DFT results

Formula  Case  Theory  Remark  ²⁷Al principal hyperfine constant A_ii (smallest in magnitude) [MHz]  Intermediate-magnitude principal value of the ²⁷Al hyperfine tensor [MHz]  Principal ²⁷Al hyperfine coupling of largest magnitude [MHz]
alpha-Al2O3  Fe in an interstitial position, charge +1, spin 3/2, about Ci symmetry, nucleus: Al with 6 O at 1.84 to 2.03 Å and 1 Fe at 2.19 Å, 2.19 Å from the atom with the most spin, mean of 2 alike  HSE06  the isotropic part lacks core polarization  -20.9  -23.4  -23.5